* FeNi2Ge (space group Fm-3m): GGA-PBEsol net magnetic moment μ 0.79 Bohr magnetons per atom
* CuO2F6 (space group P-1), pressurized to 1 GPa: HSE06+D3(BJ) net magnetic moment μ 0.11 Bohr magnetons per atom
* NbPt2Ni (space group C2/m): GGA-PBEsol net magnetic moment μ 0.04 Bohr magnetons per atom
* TiCo4Ga (space group F-43m): LDA (VWN) net magnetic moment μ 0.35 Bohr magnetons per atom
* Rb2MoCl4Br2 (space group I4/mmm): HISS net magnetic moment μ 0.22 Bohr magnetons per atom
* nickel phosphorus triselenide (space group C2/m), +2.4% (001) biaxial strain: r2SCAN meta-GGA (remark: not the ground state) net magnetic moment μ 0.40 Bohr magnetons per atom
* V3O4 (space group I4/mmm), keeping the Ti3O4 lattice: rVV10 (remark: doubtful) net magnetic moment μ 0.20 Bohr magnetons per atom
* CrHfAs2 (space group P-3m1), +1% (0001) biaxial strain: SCAN net magnetic moment μ 0.00 Bohr magnetons per atom
* NaRuF6 (space group R-3), +0.5% biaxial strain in the (0001) plane: HSE06 hybrid DFT (remark: doubtful: it relaxed to a cell whose proportions differ from the given one's by over 8%) net magnetic moment μ 0.38 Bohr magnetons per atom
* full-Heusler MnCo2Si: BLYP net magnetic moment μ 1.25 Bohr magnetons per atom [experiment: saturation moment per atom = 1.23 μB (L2_1 Heusler)]
* hexagonal Mn3Ge (space group P6_3/mmc), +2.4% (11-20) biaxial strain: r2SCAN meta-GGA net magnetic moment μ 2.71 Bohr magnetons per atom [experiment: unstrained Mn3Ge (D0_22, I4/mmm): saturation moment per atom = 0.23 μB (298 K, composition Mn3.4Ge)]
* HfVSe2Te2 (space group P-3m1): r2SCAN+rVV10 net magnetic moment μ 0.21 Bohr magnetons per atom